DFT results

Na$_{16}$W$_{5}$Mo$_{3}$O$_{32}$ [P$\bar{4}$3m, no. 215], Na$_\text{i}$ center by r²SCAN -> binding energy of an extra sodium atom to the host lattice -1.97 eV, voltage for inserting one sodium atom -1.97 V, effective volume of one added sodium atom 20.9 Å3, Na-induced change in net cell magnetic moment (one atom added) 1 Bohr magnetons, insertion voltage of the first Na atom -1.97 V